Computed values

r²SCAN ΔSCF on r²SCAN+rVV10 geometries run on fluorinated wurtzite ZnO(10-10), with 11.9 F per nm², F atom (in F6W; bonded to W; one of 2 alike) of reacted WF6 (split into F5W (on O and Zn) and F (on Zn)), coverage 0.75 per nm² (remark: its lab check passed, but had no case like this; the surface is metastable, as it has a lower form; other products may be lower; less sure, as electrons probably drifted into a level that the hole pulls down) finished: F 1s BE (vs. E_vac of the adsorbate-free surface, one-point calibration to experiment) = 692.09 eV
r²SCAN ΔSCF on r²SCAN+rVV10 geometries run on (2×1)-reconstructed Si(100) surface with each dimer atom capped by one F, surface F atom (bonded to Si, and to Zr of the adsorbate; 0.1 Å above the adsorbate-free surface's top heavy atom) beside intact adsorbed Zr(NMe2)4, adsorbed at an areal density of 0.85/nm² (remark: its lab check passed, but had no case like this; at best metastable, as a reacted form is lower) finished: F 1s BE (vs. E_vac of the adsorbate-free surface, one-point calibration to experiment) = 690.57 eV
HSE06 ΔSCF on r²SCAN+rVV10 geometries run on bare TiO₂ anatase (101) surface, F atom (bonded to Mo, and to Ti of the surface; one of 2 alike) of intact adsorbed MoF6, adsorbed at an areal density of 0.86/nm² (remark: its lab check passed, but had no case like this; at best metastable, as a reacted form is lower) finished: F 1s BE (vs. E_vac of the adsorbate-free surface, one-point calibration to experiment) = 690.76 eV
PBEsol ΔSCF on r²SCAN+rVV10 geometries run on bare bixbyite Y2O3(111), F atom (in F5Mo; bonded to Mo, and to Y of the surface) of reacted MoF6 (split into F5Mo (on O and Y) and F (on Y)), coverage 0.52 per nm² (remark: its lab check passed, but had no case like this; other products may be lower; less sure, as electrons probably drifted into a level that the hole pulls down) finished: F 1s BE (vs. E_vac of the adsorbate-free surface, one-point calibration to experiment) = 690.27 eV